First-principles data

carbon substituted for nitrogen at the (112̄1) twin boundary in WC-structured TaN, N substitutional site, 1.5 Å off the boundary plane, 1 solute/0.66 nm² by r2SCAN meta-GGA (remark: not checked against measurements) → energy change on moving the solute from a substitutional site in bulk TaN to the segregation site 0.11 eV